Simulation summary

Within r²SCAN, O-deficient site (V_O) with added H close to the a-HfO2/a-SiO2 interface (at a depth of 1.2 Å in amorphous HfO2 from interface 1) (remark: one site in one model; a nearby site is lower; a lower state of another sort isn't counted; a lower structure may be missing; the passivant doesn't stay bonded at the defect; includes a wider rearrangement of the stack; not checked against measurements) is found to have a binding energy (positive if bound) relative to interstitial H 3.8 Å into the amorphous HfO2 (Fermi level at the VBM of amorphous HfO2) of 0.06 eV and a binding energy (positive if bound) relative to interstitial H 3.8 Å into the amorphous HfO2 (Fermi level at mid-gap of amorphous HfO2) of 0.06 eV. N/CoSi2(111) adlayer system with atomic N on the Si termination (cell cross-section 1.12 nm^2) was studied in optB88-vdW//rev-vdW-DF2 (remark: not checked against measurements; the surface itself rearranges; lies above a mixture of thinner and denser layers in rev-vdW-DF2; may be far too high, as forms that rebuild the surface were set aside), where its mean formation energy per adsorbate (8.1 per nm², against N2(g)) equals -0.06 eV and its mean formation energy per adsorbate (9.9 per nm², against N2(g)) equals -0.32 eV. the NCO⁺ + BH2 + 2e⁻ fragmentation channel of gas-phase BH2(NCO) under electron impact was studied in B2GP-PLYP-D3(BJ)//ωB97X-D3(BJ) (remark: not checked against measurements), where its thermochemical threshold energy at 0 K equals 17.66 eV. Within r²SCAN+rVV10, the reaction Hf(MeCp)2Me(OMe) → C14H19HfO* + H* (by C-H scission; Hf(MeCp)2Me(OMe) = methoxo(methyl)bis(methylcyclopentadienyl)hafnium) at a full inhibitor layer of trimethoxy(propyl)silane (bound by Si(nPr)(OMe)3 → SiC6H15O3* + ½ H2; 1.9 per nm²), less one molecule per cell, on Ru (0001), bare (simulation cell cross-section 1.57 nm²) (remark: not checked against measurements; an unconfirmed saddle; other bonds change too) is found to have a transition-state energy (relative to the separated reactants) of -0.98 eV, an activation barrier (from the adsorbed state) of 0.76 eV and a shift of the transition-state energy by the inhibitor (inhibited less uninhibited surface, each at its best site) of 1.35 eV. Within r²SCAN+rVV10//rev-vdW-DF2, the surface reaction CH3CNC(CH3)NC(CH2)CH2* → CH2C(CH2)NC(CH3)NCCH2* + H* on the Ni-terminated δ-Ni2Si(100) surface (axes b < a < c) (remark: not checked against measurements) is found to have a reaction energy (each species adsorbed separately) of 0.06 eV. F on O's site next to interstitial H in α-Al2O3 (space group R-3c) (charge -1, spin 1/2, about C1 symmetry, nucleus: Al with 1 F at 1.82 Å and 5 O at 1.91 to 2.06 Å, 2.66 Å from the atom with the most spin) was studied in HSE (remark: this charge is never the stable one; the isotropic part lacks core polarization), where its principal ²⁷Al hyperfine value (smallest in size) equals 405 MHz, its principal ²⁷Al hyperfine value (middle in size) equals 406 MHz and its principal ²⁷Al hyperfine value (largest in size) equals 454 MHz. a pair of neutral Ni and Pd atoms in vacuum (different orbitals for different spins, lowest state found) was studied in scalar-relativistic r²SCAN, where its net number of unpaired spins (0.3 Å apart) equals 0.00, its net number of unpaired spins (0.35 Å apart) equals 0.00, its net number of unpaired spins (0.4 Å apart) equals 0.00, its net number of unpaired spins (0.45 Å apart) equals 0.00, its net number of unpaired spins (0.6 Å apart) equals 0.00 and its net number of unpaired spins (0.7 Å apart) equals 0.00. The band of the bend of OH bonded to Si (mixed with the motion of the slab's own bonds; Si-O stretch of OH bonded to Si; 2 modes per cell) at the reacting site before the step O-H* + Hf(NEtMe)4 → O-Hf(NEtMe)3* + HNEtMe on (101)-oriented alpha-cristobalite SiO2 with 4.9 Q3 Si-OH surface sites per nm² (supercell cross-section 1.6 nm²) was studied in GGA-PBEsol (remark: such values missed their lab check in r2SCAN+rVV10), where its harmonic wavenumber (intensity-weighted mean) equals 991 cm-1.